Calculated properties

Task: estimate the DFT-r2SCAN result for the (11-20) surface of N2 S1 Zr2 [#194] (3.6 Å thick).
Answer: computed min. direct gap 1.323 eV

Task: estimate the DFT-r2SCAN result for Hg substituting for Ag in intermetallic Mg2PdAg [#65] (biaxial ε∥ = +1.2% on (110), doping level 1/8).
Answer: substitution energy -0.2 eV

Q: What does DFT-r2SCAN give for the (001) surface of TiSi2-type TiGe2 (11.0 Å thick) (remark: doubtful: it includes the strain energy of another functional's geometry)?
A: The surface energy σ is 1.7 J/m^2.

Q: What does HSE06@PBE give for TlGaSeTe [P4/mbm]?
A: The computed band gap is 1.0 eV.

Task: estimate the r²SCAN+D4 result for the (010) surface of lithium aluminum gallium oxide Li3Al2GaO6 [#12] (12.8 Å thick).
Answer: ionization potential 6.2 eV

Task: estimate the DFT-r2SCAN result for Ag substituting for Pt in L1₁-ordered PtCu (12.5% Ag substitution).
Answer: average DOS within approximately ±0.4 eV of the Fermi level 0.421 states/eV per atom

Task: estimate the DFT-PBEsol result for the (110) surface of iron cobalt boride FeCoB [#69] (3.6 Å thick).
Answer: computed band gap 0.0 eV

Q: What does DFT-PBE give for Si substituting for In in indium arsenide InAs [#44] (biaxial ε∥ = +2.25% on (110), doping level 1/16)?
A: The unit-cell edge length a is 4.289 angstrom, the unit cell dimension b is 4.463 angstrom, the lattice parameter c is 6.312 angstrom, the average of the 4 shortest interatomic distances from the doping site is 2.469 angstrom and the atomic volume change ΔΩ/Ω0 is -0.612 %.

Q: What does PBE+D3(BJ) give for an atomically thin sheet of Mo1 S2 Se2 W1 [#8] (1 monolayer)?
A: The cleavage energy is 0.5 J/m^2.

Q: What does DFT (LDA) give for a neutral C vacancy defect (site 4 of 5) in C5 Mo1 Si4 [#156] (supercell of 40 atoms) (remark: doubtful: the average over energy may be far from the value at the Fermi level itself, and can even change the other way)?
A: The average DOS within approximately ±0.4 eV of the Fermi level is 0.252 states/eV per atom.

Q: What does PET-OMat-S (machine-learned potential) give for C7 Si6 Sn1 [#160]?
A: The Hill shear modulus is 149.7 GPa, the aggregate Young's modulus Y (VRH) is 354.2 GPa, the elastic modulus C11 is 401.9 GPa, the elastic modulus C12 is 85.87 GPa, the elastic modulus C13 is 57.66 GPa and the elastic modulus C33 is 470.6 GPa.

Task: estimate the SevenNet-l3i5+D3(BJ) (machine-learned potential) result for the yttrium indium aluminum oxide YInAl2O6 [#44].
Answer: transverse wave speed cT in a polycrystalline solid 4.102 km/s and elastic-constant Debye temperature TD 628.4 K

Task: estimate the DFT (LDA) result for a sheet of CdTeMoO6 [P-421m] (1 layer).
Answer: electron effective mass m* 1.15 mₑ

Task: estimate the DFT-PBEsol result for the (001) surface of orthorhombic NiGe [Pnma] (8.6 Å film).
Answer: work function Φ 4.6 eV

Q: What does DFT-r2SCAN give for the tantalum tungsten nitride TaWN2 [#25]?
A: The average DOS within approximately ±0.4 eV of the Fermi level is 0.368 states/eV per atom.

Task: estimate the DFT-PBE result for the (11-20) surface of Cd1 Se1 Te1 Zn1 [#160] (12.7 Å thick).
Answer: computed min. direct gap 1.171 eV

Task: estimate the PBE0 result for Bi1 Br1 Cd1 S2 [#12].
Answer: computed band gap 3.2 eV

Q: What does DFT (LDA) give for intermetallic CoAg [#187]?
A: The average DOS within approximately ±0.4 eV of the Fermi level is 1.192 states/eV per atom, the spin polarization near EF is -74.15 % and the maximum local spin moment is 1.669 μ_B.

Q: What does PBE+D3(BJ) give for an atomically thin sheet of S1 Se1 V1 [#186] (layer count 2)?
A: The magnetic moment is 0.3 Bohr magnetons per atom.

Task: estimate the PW91 result for the (001) surface of rock-salt PbTe [Fm-3m] (6.4 Å film).
Answer: electron affinity (EA) 3.1 eV
Measurements on PbTe (cubic, Fm-3m) find an electron affinity of 4.6 eV (298 K).

Q: What does DFT-PBEsol give for the (311) surface of Rh [#225] (17.1 Å thick)?
A: The average distance from each atom to its closest neighbor is 2.635 angstrom, the z_max − z_min of the slab's atomic positions is 15.72 angstrom and the smallest interatomic separation is 2.588 angstrom.

Task: estimate the PBE+D3(BJ) result for an atomically thin sheet of indium gallium selenide InGaSe2 [#160] (1 monolayer) (remark: doubtful).
Answer: electron affinity (EA) 4.4 eV

Q: What does DFT-PBEsol give for Ag1 K1 S4 Sb2 [#5]?
A: The computed band gap is 0.7 eV.

Q: What does DFT-PBE give for Al2 In3 N8 Sc1 Y2 [#35]?
A: The mean interatomic distance between aluminum and its 6 nearest neighbouring atoms is 2.214 angstrom.

Q: What does DFT-PBE give for the (100) surface of titanium sulfide TiS2 [#29] (12.2 Å thick)?
A: The electron affinity (EA) is 4.0 eV.

Task: estimate the DFT-r2SCAN result for the (100) surface of cesium palladium iodide Cs2PdI6 [#139] (13.8 Å thick).
Answer: electron affinity (EA) 5.4 eV

Q: What does PBE+D3(BJ) give for In2TeSe [Cm]?
A: The E_f is -0.4 eV atom⁻¹.

Task: estimate the PET-OMat-S (machine-learned potential) result for Pd substituting for Ag in B11 TiAg [#129] (substituted fraction x = 1/16).
Answer: substitution energy -0.8 eV

Task: estimate the EAM (force field) result for Ag3Pd [Pm-3m].
Answer: Hill shear modulus 36.69 GPa, aggregate Young's modulus Y (VRH) 99.23 GPa, maximum zone-centre vibrational frequency of the computational cell 186.2 cm⁻¹, ΔH_mix from the Fm-3m end members Ag and Pd 60.54 meV/atom, Poisson's ratio (Voigt–Reuss–Hill average) 0.352 and polycrystalline P-wave velocity 3.839 km/s

Q: What does r²SCAN+rVV10 give for Mo1 S2 Se2 Ta1 [#187] (remark: doubtful)?
A: The average DOS within approximately ±0.4 eV of the Fermi level is 0.371 states/eV per atom.

Task: estimate the optB88-vdW result for the tantalum tungsten sulfide TaWS4 [#1].
Answer: computed band gap 0.0 eV

Q: What does RPBE give for Te substituting for I in Cl3 Cs1 I1 Rb3 [#221] (substituted fraction x = 1/4) (remark: doubtful: it includes the strain energy of another functional's geometry)?
A: The substitution energy is 2.7 eV.